Calculated properties

Compound, Space group, System, Method, Remark, Result
wurtzite aluminium nitride, -, "Ca_Al-Ga_Al complex, charge +1, spin 1, about C1 symmetry, nucleus: Al with 4 N at 1.85 to 1.93 Å, 1.93 Å from the atom with the most spin", HSE06 hybrid DFT, the isotropic part lacks core polarization, principal ²⁷Al hyperfine value (smallest in size) -10.4 MHz; principal ²⁷Al hyperfine value (middle in size) -11.7 MHz; principal ²⁷Al hyperfine value (largest in size) -12.0 MHz
monoclinic HfO2, P21/c, "Mg on Hf's site next to a vacancy of O, on the O site with 3 Hf neighbours at a mean 2.08 Å, net spin 1 μB at charge +1 and 0 μB at charge 0", r2SCAN meta-GGA, one charge is never the lowest (negative U); such values missed their lab check, "effective phonon energy (charge +1, along the +1/0 configuration coordinate) 24 meV; relaxation energy (charge 0, from the geometry of charge +1) 1.24 eV; Huang Rhys factor (charge 0, from the geometry of charge +1) 33; effective phonon energy (charge 0, along the +1/0 configuration coordinate) 32 meV; emission width at 0 K (electron capture at charge +1) 0.58 eV"
"Sc,V co-doped antipolar orthorhombic Pbca HfO2 with 3.12% Sc and 3.12% V on the cation sites", -, "stress-free, one quasi-random Hf30ScVO64 cell", DFT (PBEsol), not checked against measurements, shortest edge of the pseudocubic cell 4.978 Å; middle edge of the pseudocubic cell 5.038 Å; longest edge of the pseudocubic cell 5.207 Å
clean MgO(100), -, "ordered monolayer of the alcohol C8H18O (R-OH → RO* + H*, R = octyl, H* on a surface anion)", r²SCAN+rVV10 on rev-vdW-DF2 geometries, "not checked against measurements; a small difference, which magnifies errors; at one density or more, protons moved, so the layer isn't quite the equation's product", "reaction energy per added molecule (on going from 3.25 to 3.79 per nm², negative if favourable) -1.0 eV; reaction energy per added molecule (on going from 3.79 to 4.55 per nm², negative if favourable) -2.1 eV"
rutile germanium oxide, -, "Cu_Ge, charge +1, spin 2, about C2v symmetry, nucleus: O with 2 Ge at 1.83 to 1.87 Å and 1 Cu at 1.90 Å, 1.9 Å from the atom with the most spin, mean of 2 alike", HSE06 hybrid DFT, -, isotropic ¹⁷O hyperfine coupling a -16.7 MHz; axial ¹⁷O hyperfine coupling b (A∥ = a + 2b) -7.39 MHz; quadrupole coupling eQVzz/h of ¹⁷O 8.78 MHz; field-gradient asymmetry η 0.11; net spin on the atom (in its Voronoi cell) 0.167 electrons; net s spin on the atom (in its PAW sphere) 0.009 electrons
bare Si(100) p(2x2) slab with tilted dimers, -, "one impact of a neutral 25 eV N atom, incident along the normal, on a line that passes 1.79 Å from Si at the top and 0.84 Å from Si 1.4 Å below the top, slab at 0 K", r²SCAN molecular dynamics, "one trajectory, not a mean", "greatest depth of the N (below the host's highest atom, negative above it) 3.73 Å; closest approach of the projectile to any Si atom 1.18 Å; greatest recoil energy of any of the slab's Si atoms 11.00 eV"
bixbyite indium sesquioxide, -, "V_In-V_O complex, on the In site with 6 O neighbours at a mean 2.19 Å, net spin 1 μB at charge +2 and 0 μB at charge +1", HSE06 hybrid DFT, one charge is never the lowest (negative U); a lower electronic state was found; such values missed their lab check, "relaxation energy (charge +2, from the geometry of charge +1) 1.41 eV; Huang Rhys factor (charge +2, from the geometry of charge +1) 41; effective phonon energy (charge +2, along the +2/+1 configuration coordinate) 31 meV; relaxation energy (charge +1, from the geometry of charge +2) 1.44 eV; Huang Rhys factor (charge +1, from the geometry of charge +2) 44; effective phonon energy (charge +1, along the +2/+1 configuration coordinate) 30 meV"
splitting of CCHCHCCHC* into CCHCHC* + CHC* on the mixed aluminum/ruthenium-terminated RuAl(110) surface, -, -, harmonic transition-state theory on r²SCAN+rVV10//rev-vdW-DF2, the same calculation in rev-vdW-DF2 missed its lab check on barriers; the slab's lower magnetic state isn't used, "log10 of the forward rate constant in s⁻¹ (200 °C) 0.9; log10 of the forward rate constant in s⁻¹ (300 °C) 3.1; log10 of the forward rate constant in s⁻¹ (400 °C) 4.7; log10 of the backward rate constant in s⁻¹ (300 °C, per site at unit coverages) 1.5"
"Zn/W co-substituted Pca2₁ Hf0.5Zr0.5O2 (Zn on 6.25% of cation sites, W on 6.25% of cation sites)", -, "stress-free, one quasi-random Hf14Zr14Zn2W2O64 cell, uniform polarization reversal through the tetragonal structure", r²SCAN+rVV10, not checked against measurements, "switching barrier 38.6 meV per formula unit; energy of the reversed state relative to the start, with the dopants left in place -4.0 meV per formula unit; spontaneous polarization (half the charge switched along c) 52.7 μC/cm²"
SnF4(001), -, "reaction Sn* + 4 F* + 3 Hdmae(g) → Sn vacancy + SnF(dmae)3(g) + 3 HF(g) (dmae = 2-dimethylaminoethoxide) at a top Sn atom (originally bonded to 6 F), 1.65 nm² cell", r²SCAN+rVV10, this method missed its lab check on which materials etch, overall reaction energy per atom removed 3.75 eV
zircon-type hafnium(IV) silicate, -, "Mn_Hf, net spin 4 μB at charge +1 and 3 μB at charge 0", DD-r²SCAN, the spin is unsure; such values missed their lab check, "relaxation energy (charge +1, from the geometry of charge 0) 1.08 eV; Huang Rhys factor (charge +1, from the geometry of charge 0) 28; effective phonon energy (charge +1, along the +1/0 configuration coordinate) 32 meV; relaxation energy (charge 0, from the geometry of charge +1) 1.45 eV; Huang Rhys factor (charge 0, from the geometry of charge +1) 34; effective phonon energy (charge 0, along the +1/0 configuration coordinate) 37 meV"
monoclinic zirconium oxide, -, "Ag_Zr, charge +2, spin 1/2, about C1 symmetry, nucleus: O with 3 Zr at 2.17 to 2.24 Å, with the most spin", PBEsol on HSE06 geometries, "a lower, rearranged state exists", isotropic ¹⁷O hyperfine coupling a -22.8 MHz; axial ¹⁷O hyperfine coupling b (A∥ = a + 2b) -82.4 MHz; quadrupole coupling eQVzz/h of ¹⁷O -7.86 MHz; net spin on the atom (in its Voronoi cell) 0.550 electrons
ordered Ga0.875Al0.125As, F-43m, "Zn_Ga, an ordered alloy, on the 24g site with 4 As neighbours at a mean 2.46 Å, in the growth that favours it most, with chemical potentials relative to the elements of -0.22 eV for Zn and -0.68 eV for Ga", r²SCAN with HSE06 band edges + a hydrogenic model with r²SCAN's band mass, not checked against measurements, formation energy with Fermi level at valence band top (charge 0) 0.56 eV
titanium(IV) carbide, Fm-3m, "phosphorus trapped by the titanium vacancy, P next to 4 C, host C displaced off the lattice sites", r2SCAN meta-GGA, -, shortest P-C distance 1.76 Å; distance of P from the nearest ideal Ti site (a vacated one) 0.68 Å; distance of P from the nearest vacated C site 2.6 Å
"hydrogenated amorphous silicon, with 10% H (modelled as H12Si108)", -, "reaction Si-Si + H2S → Si-SH + H-Si of one molecule with one Si-Si bond, at one 2.35 Å bond picked for a low transition state, with the attacked Si bonded to 4 Si, and the leaving Si to 4 Si at angles of 99°, 104° and 119° to the bond", r²SCAN+rVV10, this method missed its lab check on reaction energies; a learned potential made the glass; other bonds change too; some cells of the glass have a lower form, "reaction energy (from the free gas and the empty glass, negative if favourable) -0.25 eV"
"initially bare Pd(111), after adsorbing 7.6 O per nm²", -, "removal of one surface atom as Pd(g), 0.79 nm² cell", RPBE//r²SCAN+rVV10, "not checked against measurements; a rebuilt layer, which a real surface needn't reach; an upper bound; its electronic state is in doubt; r2SCAN+rVV10's magnetism here may be an artefact", "removal energy (at the easiest site found, with any ligands taken from the surface) 3.25 eV"
β-trisilicon tetranitride, -, "Ir_Si, charge -2, spin 1/2, about C1 symmetry, nucleus: Si with 4 N at 1.64 to 1.76 Å, 3.12 Å from the atom with the most spin", DD-PBE0 on HSE06 geometries, the ground state is unsure, net spin on the atom (in its Voronoi cell) 0.010 electrons
CuInP2S6-type monolayer of CuBiP2Se6 at the transition state of uniform reversal with its dipole opposite to the polar form's, -, "the polar form is taken with its dipole pointing up, in an applied vertical field D/ε0, positive upward, atoms held fixed", DFT (PBEsol), not checked against measurements, energy relative to its polar form at -2 V/nm 16.93 meV per 10-atom cell; energy relative to its polar form at -1 V/nm 26.73 meV per 10-atom cell; energy relative to its polar form at -0.4 V/nm 32.65 meV per 10-atom cell; energy relative to its polar form at 0 V/nm 36.62 meV per 10-atom cell; energy relative to its polar form at 0.4 V/nm 40.60 meV per 10-atom cell; energy relative to its polar form at 1 V/nm 46.59 meV per 10-atom cell
single Mn adatom on the Rh(110) surface, -, -, transition-state theory on PBEsol, the same calculation in r2SCAN+rVV10 missed its lab check on barriers, rate per path of hopping in the easiest direction (25 °C) 1.2e+06 s⁻¹; rate per path of hopping in the easiest direction (100 °C) 2.3e+07 s⁻¹; rate per path of hopping in the easiest direction (250 °C) 6.2e+08 s⁻¹; rate per path of hopping in the easiest direction (400 °C) 3.9e+09 s⁻¹
"loss of the ethylcyclopentadienyl ligand from adsorbed Al(N(CH3)2)2(EtCp), giving Al(N(CH3)2)2* and EtCp*, on Al-terminated NiAl(100)", -, -, optB88-vdW//rev-vdW-DF2, "the same calculation in rev-vdW-DF2 missed its lab check; the barrier may be far too high, as the path may not begin at the reactant's lowest pose; an earlier saddle may be higher; no saddle was found on the path", energy of the proposed path's top relative to the gas-phase reactant -3.82 eV
wurtzite AlN(0001) film sandwiched between Ti-terminated TiN(111) electrodes under short-circuit conditions, -, "8 cation planes thick, rock-salt TiN strained to fit the film, abrupt single-domain model, with 2/3 N added for each outermost cation at its top interface, polarized toward the top interface", r²SCAN+rVV10, the same calculation in HSE06 missed its lab check, electron barrier (interface that the polarization points away from) 2.12 eV; electron barrier (interface that the polarization points toward) 2.96 eV; hole barrier (interface that the polarization points away from) 2.83 eV; hole barrier (interface that the polarization points toward) 1.99 eV
amorphous SiO2 with 4.1 OH/nm², -, "band of the N-C stretch of CH2 bonded to C and N (mixed with the N-C stretch of CH3 bonded to N; the highest in wavenumber of 3 such; one mode per cell) at the reacting site before the step O-H* + O-Hf(NEtMe)3* → (O)2Hf(NEtMe)2* + HNEtMe (earlier: Hf(NEtMe)4 binds at O-H and loses NEtMe as HNEtMe), 1.5 nm² cell", rev-vdW-DF2, "such values missed their lab check in r2SCAN+rVV10; one small patch, and a learned potential made the glass", harmonic wavenumber 1143 cm-1
C on Si's site near the interface of nitrided SiO2 on the polar faces of 4H-SiC, -, "3.2 Å into the 4H-SiC from interface 1, the Si face, (0001), of 4H-SiC against nitrided SiO2, at a site bonded to 4 C", TASK, one site in one model; the same calculation in HSE06 missed its lab check, effective correlation energy U (charge 0) 1.87 eV
silicon-doped InSb (F-43m) with a dopant concentration of 4.5×10²⁰ atoms/cm³ (3.12% of the antimony replaced), -, "periodic array of neutral dopants, at the undoped r2SCAN+rVV10 lattice, no spin-orbit coupling", TASK on r²SCAN geometries, not checked against measurements, Fermi level below the valence band edge (undoped host with as many holes in jellium) 0.210 eV